DFT results

| crystal | case | theory | remark | result |
|---|---|---|---|---|
| wurtzite AlN | Li-O pair (Li(Al)–O(N)), charge 0, spin 1/2, about Cs symmetry, nucleus: Li with 3 N at 1.92 to 2.35 Å and 1 O at 2.03 Å, part of the defect, 2.35 Å from the atom with the most spin | HSE06 | the sign means little, as η is near 1 | CQ(⁷Li) -0.34 MHz; η 0.96 |
| monoclinic Ga₂O₃ | Li-H pair (Li(Ga)–Hᵢ), charge 0, spin 1/2, on the Ga site with 4 O at a mean 1.84 Å, about C1 symmetry, nucleus: Li with 4 O at 1.79 to 2.01 Å, part of the defect, 1.9 Å from the atom with the most spin | PBEsol on HSE06 geometries | the sign means little, as η is near 1 | CQ(⁷Li) 0.17 MHz |